DFT-r2SCAN gives a neutral Pd-on-Rh antisite in Y5Rh2Pd in Fmmm (32-atom cell) a mean outward displacement of first-shell atoms from the defect site of 0.033 Å and a largest host-atom relaxation distance of 0.060 Å. DFT-r2SCAN predicts that a neutral Pb vacancy (site 2 of 2) in PbCd2Te3 in P1 (36-atom cell) has a mean outward displacement of first-shell atoms from the defect site of -0.380 Å and a largest host-atom relaxation distance of 0.525 Å.